Computed values

crystal & symmetry & case & method & remark & result \\
\hline
fluorite-type CaF2 & No. 225 & vacancy-assisted diffusion of substitutional oxygen on fluorine sites, q=0 & DFT (r2SCAN) & - & migration barrier (in all three dimensions) 0.99 eV; top of the highest hop in which the guest moves 0.99 eV \\
GaAs & - & Si migration by the interstitial mechanism, zinc-blende, charge +2 & RPA+ on r2SCAN's orbitals & - & migration barrier (in all three dimensions) 1.00 eV \\
Ge & - & Br migration by the interstitial mechanism, diamond-cubic, charge +1 & RPA+ on HSE06's orbitals & The program warned of gap_may_close; not checked against measurements & migration barrier (in all three dimensions) 1.69 eV \\
BAs & F-43m & Sc migration by the vacancy mechanism, zinc-blende, on B's site, paired with a vacancy of B, charge -3 & DFT (r2SCAN) & - & migration barrier (in all three dimensions) 3.44 eV \\